DFT results

| Crystal | Symmetry | System | measured | Theory | Remark | Theoretical energy gap [eV] |
|---|---|---|---|---|---|---|
| wurtzite SiGe | P63mc | - | Si0.5Ge0.5 (alloy, amorphous): optical gap = 1.43 eV (film, hydrogenated a-Si,Ge:H, about 50 at.% Ge, magnetron sputtered, Tauc plot) | GW (G0W0 from PBE) | - | 0.9 |
| MnFe₂Co | Pmmm, No. 47 | under uniaxial strain of -2.25% in the [100] direction, other dimensions fixed | - | DFT-PBEsol | - | 0.0 |
| Ruddlesden-Popper Sr2ZrO4 | I4/mmm | +1% uniaxial strain along [110] | - | DFT (r2SCAN) | - | 3.7 |
| PbSnSSe | R3m, No. 160 | - | - | HSE03 | doubtful: the step to a band edge, which was taken from another method's bands, may not hold here | 0.0 |
| Ga2AlPAs2 | I-4m2 | -2.4% biaxial strain in the (100) plane | - | DFT-PBEsol | - | 0.9 |
| InAlP₂ | P3m1, No. 156 | - | Al0.5In0.5P (alloy, F-43m): smallest direct gap = 2.61 eV (film, 6e+17 carriers per cm³, p-type cladding layer in laser structure, photoreflectance) | GLLB-SC | - | 2.5 |
| GeBiSbTe₄ | R3m, No. 160 | - | GeBiSbTe4 (trigonal, R-3m): band gap = 0.2 eV | rVV10 | - | 0.0 |
| In₂AlNAs₂ | Imm2, No. 44 | under +3.6% shear between [001] and [010] | - | DFT-PBEsol | - | 0.0 |
| LiCsBr₂ | P4/mmm, No. 123 | - | - | WC | - | 2.7 |
| WMo₃Te₈ | Pm, No. 6 | -1% biaxial strain parallel to (001) | - | PBE+D3(BJ) | - | 0.0 |
| mercury monoxide | R3m, No. 160 | - | HgO (Pnma): band gap = 2.15 eV (300 K) | revPBE | - | 0.0 |
| ZnSiSe3 | R3c | - | - | DFT-PBEsol | - | 0.0 |
| Sr₂ZrSnO₆ | I4/m, No. 87 | constrained to the Sr₂ZrPbO₆ lattice | - | DFT-PBEsol | - | 3.7 |
| Sc₂TiBiO₆ | R3, No. 146 | - | - | DFT-PBE | - | 0.0 |
| PbSrZrSnO₆ | P4/mmm, No. 123 | constrained to the BaSrZrSnO₆ lattice | - | HSE06@PBE | - | 3.4 |
| SnGeF₈ | - | free-standing 2D crystal | - | HSEsol | - | 6.2 |